Computed values

CuSeS3 [P2_12_12_1, No. 19] by r²SCAN+rVV10 → calculated density 3.79 g/cm^3, energy relative to competing phases 40 meV/atom, cohesive energy Ec 3.30 eV/atom, DOS at the Fermi level 0.28 per eV per atom
MnThO3 [Pnma] by r²SCAN+U → calculated density 8.41 g/cm^3, energy relative to competing phases 141 meV/atom
Co2Hf2NbN5 [P6_3/mmc, No. 194] by DFT-r2SCAN → calculated density 9.24 g/cm^3, energy relative to competing phases 160 meV/atom, cohesive energy Ec 6.26 eV/atom
rock-salt scandium monosulfide [Fm-3m, No. 225] by r²SCAN+rVV10 → calculated density 3.65 g/cm^3, cohesive energy Ec 5.80 eV/atom, DOS at the Fermi level 0.503 per eV per atom [measured: density 3.59 g/cm³ (pycnometry)]
YScVN3 [P3m1, No. 156] by DFT-r2SCAN → calculated density 5.48 g/cm^3, energy relative to competing phases 136 meV/atom, cohesive energy Ec 6.23 eV/atom, DOS at the Fermi level 0.07 per eV per atom
Pt4Ge5 [P-4c2] by DFT-r2SCAN → calculated density 11.98 g/cm^3, energy relative to competing phases 170 meV/atom, cohesive energy Ec 4.95 eV/atom, DOS at the Fermi level 0.43 per eV per atom
ScHfPt2GeAs [P2_1/m, No. 11] by r²SCAN+D4 → calculated density 12.54 g/cm^3, DOS at the Fermi level 0.056 per eV per atom
CaSc2Si2 [P4_2/mnm, No. 136] by DFT-r2SCAN → calculated density 2.87 g/cm^3, energy relative to competing phases 133 meV/atom, cohesive energy Ec 4.51 eV/atom, DOS at the Fermi level 0.30 per eV per atom